Simulation summary

Crystal & Space group & System & Functional & Remark & Substitution energy E_sub [eV] \\
\hline
Ni4Cu3Zn & I4/mmm & Al substituting for Zn, 1 in 4 & DFT-HSE06 & - & -1.58 \\
Au4In3Sb & Pmm2 & Ag dopant on an Au site (AgAu) (next to 2 Au, 3 In and 4 Sb), 1 in every 16 substituted & DFT-r2SCAN & - & 0.36 \\
ZrRuRhGa & F-43m & Hf dopant on a Zr site (HfZr), 1 in every 8 substituted & DFT-HSE06 & - & -0.13 \\
Au3Sn2Sb2 & C2/m & Li substituting for Au (7-fold site), 1 in 12 & DFT-PBEsol & - & -0.16 \\
CaCu4P2 & R-3m & O dopant on a P site (OP), 1 in every 8 substituted & DFT-HSE06 & doubtful: it includes the strain energy of another functional's geometry & -0.49 \\
CaF2-type platinum dialuminide & - & Ge dopant on a Pt site (GePt), 1 in every 16 substituted & MACE-MPA-0 (machine-learned potential) & - & 2.17 \\
cubic palladium diselenide & - & C dopant on a Se site (CSe), 1 in every 16 substituted & DFT-PBEsol & - & 3.40 \\
BaRhF6 & R-3m & Cl substituting for F, 1 in 18 & DFT (LDA) & doubtful: it includes the strain energy of another functional's geometry & 2.15 \\
KInGe2O6 & C2/c & S dopant on an O site (SO) (site 2 of 3), 1 in every 24 substituted & DFT-r2SCAN & - & 3.15 \\
A15 V3Au & Pm-3n & Fe dopant on an Au site (Fe_Au), 1 in every 8 substituted & rev-vdW-DF2 & doubtful: it includes the strain energy of another functional's geometry & -0.64 \\
CoNiCu3Al5 & P4mm & Zn dopant on an Al site (ZnAl) (site 5 of 5), 1 in every 20 substituted & r2SCAN+rVV10 & doubtful: it includes the strain energy of another functional's geometry & 0.42 \\
hcp aluminum & - & Cu on a lattice site (CuAl), 1 in every 36 substituted & PET-MAD-S 1.6 (machine-learned potential) & - & -0.04 \\
Y3Cu3Sb4 & I-43d & Bi substituting for Sb, 1 in 16 & DFT-r2SCAN & - & 0.59 \\
CaAg4Al6 & P-6m2 & Cd dopant on an Ag site (CdAg) (9-fold site), 1 in every 12 substituted & DFT-HSE06 & doubtful: it includes the strain energy of another functional's geometry & 0.93 \\
V3Ni & Pm-3n & In dopant on a Ni site (In_Ni), 1 in every 8 substituted & mBEEF & doubtful: it includes the strain energy of another functional's geometry & 1.69 \\
scheelite-type scandium vanadate & - & Te dopant on a Sc site (Te_Sc), 1 in every 10 substituted & r2SCAN+D3(BJ)-ATM & - & 9.16 \\
BaMgAg & Pnma & Pb dopant on a Mg site (PbMg), 1 in every 8 substituted & DFT-HSE06 & - & -0.83 \\
RhPd4Zn5 & P4/mmm & Al dopant on a Zn site (AlZn) (site 1 of 3), 1 in every 20 substituted & DFT-r2SCAN & - & -0.63 \\
Pt9CuSn2 & P4/mmm & Ir substituting for Pt (site 4 of 4), 1 in 18 & DFT-HSE06 & - & 0.70 \\
MgPtPd2 & P4/mmm & Ni substituting for Pd, 1 in 16 & DFT-r2SCAN & - & 0.40 \\
Sb2CrS6 & P-1 & P dopant on a S site (PS) (next to 1 Cr and 2 Sb), 1 in every 24 substituted & r2SCAN+rVV10 & doubtful: it includes the strain energy of another functional's geometry & 1.38 \\
Pt2Al3 & P-3m1 & Co dopant on an Al site (CoAl) (6-fold site), 1 in every 18 substituted & DFT-r2SCAN & - & 1.93 \\
LiCl & F-43m & Pb substituting for Li, 1 in 27 & DFT-PBEsol & - & 4.59 \\
magnesium peroxide & Pa-3 & Na dopant on a Mg site (NaMg), 1 in every 16 substituted & DFT-PBEsol & - & 3.96 \\
Ta2Mo3CrC6 & P3m1 & B dopant on a C site (BC) (site 1 of 6), 1 in every 24 substituted & DFT-PBEsol & - & 1.03 \\
Sn2TiO4 & P42/mbc & Pd substituting for Sn, 1 in 8 & MS1 & doubtful: it includes the strain energy of another functional's geometry & 2.13 \\
scheelite lanthanum niobate & - & Rh dopant on a Nb site (RhNb), 1 in every 8 substituted & MACE-MPA-0 (machine-learned potential) & - & 8.95 \\
ScCd3InO6 & R3m & Au dopant on a Cd site (AuCd) (site 2 of 3), 1 in every 12 substituted & SCAN+rVV10 & doubtful: it includes the strain energy of another functional's geometry & 3.54 \\
Mn2CoAl & F-43m & In dopant on a Co site (InCo), 1 in every 8 substituted & DFT-PBEsol & doubtful & 2.64 \\
ZrNiAuAl & P-6m2 & Pd dopant on a Ni site (PdNi), 1 in every 8 substituted & DFT (LDA) & doubtful: it includes the strain energy of another functional's geometry & -0.46 \\
Zr6NbRh5 & C2/m & Sc dopant on a Zr site (ScZr) (next to 2 Nb and 6 Rh), 1 in every 12 substituted & DFT-HSE06 & doubtful: it includes the strain energy of another functional's geometry & -0.37 \\
L12 AuCu3 & Pm-3m & Zr dopant on an Au site (ZrAu), 1 in every 8 substituted & DFT-HSE06 & - & 0.59 \\